free-standing ZrO2 slab (parent phase: monoclinic P21/c, orientation: (001), cation layers: 6), H2O coverage of 3 per 27 Å² on each side by one-shot HSE06 on r²SCAN+rVV10 orbitals and geometries (remark: not checked against measurements; some molecules are loosely bound and turn easily; sensitive to the arrangement of H; the k-mesh can miss a band edge) -> ionisation energy (face with the higher vacuum level) 7.91 eV, ionisation energy (face with the lower vacuum level) 6.95 eV, electron affinity (face with the higher vacuum level) 2.46 eV, electron affinity (face with the lower vacuum level) 1.50 eV, calculated band gap (counting any surface states) 5.45 eV
free-standing Hf0.5Zr0.5O2 slab (parent phase: monoclinic P21/c, orientation: (010), cation layers: 6), Hf/Zr alternating plane by plane, after adsorption of 4 H2O per side per 27 Å² cell by r²SCAN+rVV10 (remark: the same calculation in HSE06 missed its lab check; some molecules are loosely bound and turn easily; sensitive to the arrangement of H; the k-mesh can miss a band edge) -> ionisation energy (from the bulk band edge, face with the higher vacuum level) 6.81 eV, ionisation energy (from the bulk band edge, face with the lower vacuum level) 5.63 eV
free-standing HfO2 slab (parent phase: non-polar orthorhombic Pbcn, orientation: (001), cation layers: 5), orientation given in the axes of a 4.9 × 5.7 × 5.2 Å cell, both faces clean by one-shot HSE06 on r²SCAN+rVV10 orbitals and geometries (remark: this method missed its lab check; the k-mesh can miss a band edge) -> ionisation energy (from the bulk band edge, mean of both faces) 8.42 eV
freestanding (100)-oriented cubic fluorite CeO2 (Fm-3m) film 6 cation layers thick, H2O coverage of 1 per 29 Å² on each side by HSE06 on r²SCAN+rVV10 geometries (remark: this method missed its lab check; sensitive to the arrangement of H; the k-mesh can miss a band edge) -> ionisation energy (from the bulk band edge, mean of both faces) 7.41 eV
free-standing SnO2 in the rutile structure (P42/mnm, (100) slab, thickness = 6 cation layers), both faces substituted, each with 2 × (NH instead of O) per 30 Å², 2×1 cell by one-shot HSE06 on r²SCAN+rVV10 orbitals and geometries (remark: this method missed its lab check; sensitive to the arrangement of H; the k-mesh can miss a band edge) -> ionisation energy (from the bulk band edge, face with the higher vacuum level) 8.08 eV, ionisation energy (from the bulk band edge, face with the lower vacuum level) 7.03 eV
unsupported (110) thin film of I41/amd anatase TiO2 with a thickness of 13 metal-atom layers, unpassivated by HSE06 on r²SCAN+rVV10 geometries (remark: not checked against measurements; the k-mesh can miss a band edge) -> ionisation energy (mean of both faces) 7.99 eV, electron affinity (mean of both faces) 4.17 eV, calculated band gap (counting any surface states) 3.81 eV